[r2SCAN meta-GGA] NaCu2U2S6 (space group P-1): nearest neighbours (Cu–S) = 2.27 Å, nearest neighbours (U–S) = 2.64 Å, nearest neighbours (Na–S) = 2.78 Å
[r2SCAN meta-GGA] tetragonal V4MnRu5 (space group P4/mmm): nearest neighbours (V–Ru) = 2.51 Å, nearest neighbours (Mn–Ru) = 2.67 Å
[r²SCAN+U] Li3MnNbO6 (space group C2): nearest neighbours (Mn–O) = 1.89 Å, nearest neighbours (Li–O) = 1.94 Å, nearest neighbours (Nb–O) = 1.98 Å
[r²SCAN+rVV10] Y6AsTe2Se3 (space group C2/m): nearest neighbours (Y–As) = 2.83 Å, nearest neighbours (Y–Se) = 2.83 Å, nearest neighbours (Y–Te) = 3.08 Å
[r2SCAN meta-GGA] CeOsGeH2 (space group Cmcm): nearest neighbours (Os–H) = 1.72 Å, nearest neighbours (Ce–H) = 2.37 Å, nearest neighbours (Os–Ge) = 2.64 Å
[r2SCAN meta-GGA] Nb4C3S (space group P63/mmc): nearest neighbours (Nb–C) = 2.19 Å, nearest neighbours (Nb–S) = 2.60 Å
[r2SCAN meta-GGA] orthorhombic Ti2Ni3Al (space group Cmmm): nearest neighbours (Ti–Ni) = 2.51 Å, nearest neighbours (Ni–Al) = 2.56 Å
[r2SCAN meta-GGA] cubic Ag4RhF7 (space group F-43m): nearest neighbours (Rh–F) = 1.99 Å, nearest neighbours (Ag–F) = 2.30 Å
[r2SCAN meta-GGA] tetragonal RbLaCr2O8 (space group P4/nnc): nearest neighbours (Cr–O) = 1.64 Å, nearest neighbours (La–O) = 2.50 Å, nearest neighbours (Rb–O) = 3.12 Å
[r2SCAN meta-GGA] tetragonal CoNiPd2 (space group P4/mmm): nearest neighbours (Co–Pd) = 2.60 Å, nearest neighbours (Ni–Pd) = 2.60 Å
[r2SCAN meta-GGA] cubic TiTaNb2 (space group F-43m): nearest neighbours (Ta–Nb) = 2.85 Å, nearest neighbours (Ti–Nb) = 2.85 Å, nearest neighbours (Ti–Ta) = 2.85 Å
[r²SCAN+rVV10] monoclinic C6H4ClN3O4 (space group P2_1): nearest neighbours (H–N) = 1.01 Å, nearest neighbours (C–H) = 1.08 Å, nearest neighbours (O–N) = 1.22 Å, nearest neighbours (C–N) = 1.32 Å, nearest neighbours (C–C) = 1.37 Å, nearest neighbours (C–Cl) = 1.72 Å
[r2SCAN meta-GGA] monoclinic Ba2Y2Zn8O13 (space group Cm): nearest neighbours (Zn–O) = 1.86 Å, nearest neighbours (Y–O) = 2.10 Å, nearest neighbours (Ba–O) = 2.68 Å
[r²SCAN+rVV10] monoclinic K2Zn3SnAs4 (space group Cm): nearest neighbours (Zn–As) = 2.39 Å, nearest neighbours (Sn–As) = 2.61 Å, nearest neighbours (K–As) = 3.23 Å
[r2SCAN meta-GGA] FeNi7Pd2 (space group P2/m): nearest neighbours (Ni–Ni) = 2.38 Å, nearest neighbours (Fe–Ni) = 2.41 Å, nearest neighbours (Ni–Pd) = 2.62 Å
[r2SCAN meta-GGA] cubic Sc7Al (space group Fm-3m): nearest neighbours (Sc–Al) = 3.21 Å, nearest neighbours (Sc–Sc) = 3.21 Å
[r2SCAN meta-GGA] orthorhombic Y2NiGaGe5 (space group Amm2): nearest neighbours (Ni–Ge) = 2.28 Å, nearest neighbours (Ni–Ga) = 2.40 Å, nearest neighbours (Ga–Ge) = 2.46 Å, nearest neighbours (Ge–Ge) = 2.51 Å, nearest neighbours (Y–Ge) = 2.99 Å
[r2SCAN meta-GGA] tetragonal TiTa2Ru5B2 (space group P4/mbm): nearest neighbours (Ru–B) = 2.17 Å, nearest neighbours (Ti–Ru) = 2.59 Å, nearest neighbours (Ta–B) = 2.62 Å
[r²SCAN+U] Rb2TiF5 (space group Immm): nearest neighbours (Ti–F) = 1.96 Å, nearest neighbours (Rb–F) = 2.77 Å
[r2SCAN meta-GGA] monoclinic Hf2ZrFe2Pd2As4 (space group Pm): nearest neighbours (Fe–As) = 2.45 Å, nearest neighbours (Fe–Fe) = 2.47 Å, nearest neighbours (Pd–As) = 2.48 Å, nearest neighbours (Hf–As) = 2.59 Å, nearest neighbours (Zr–As) = 2.73 Å
[r2SCAN meta-GGA] monoclinic Li2TiV2S6 (space group C2/m): nearest neighbours (V–S) = 2.36 Å, nearest neighbours (Ti–S) = 2.42 Å, nearest neighbours (Li–S) = 2.56 Å
[r²SCAN+rVV10] monoclinic KAuBr4 (space group P2_1/c): nearest neighbours (Au–Br) = 2.45 Å, nearest neighbours (K–Br) = 3.30 Å
[r2SCAN meta-GGA] B33 ZrNi (space group Cmcm): nearest neighbours (Ni–Ni) = 2.62 Å, nearest neighbours (Zr–Ni) = 2.66 Å
[r2SCAN meta-GGA] orthorhombic Ca3La3Pt4 (space group Amm2): nearest neighbours (Ca–Pt) = 3.04 Å, nearest neighbours (La–Pt) = 3.05 Å